First-principles data

Task: estimate the PET-OMat-S (machine-learned potential) result for Mo4Ru (I4/m).
Answer: enthalpy of formation 0.09 eV/atom

Q: What does optB86b-vdW give for SnPb$_5$S$_2$Se$_4$ (No. 12) (remark: doubtful: it includes the strain energy of another functional's geometry)?
A: The mixing energy relative to Pb$_3$SSe$_2$ and Sn$_3$SSe$_2$ in the Immm structure is 4.447 meV atom⁻¹.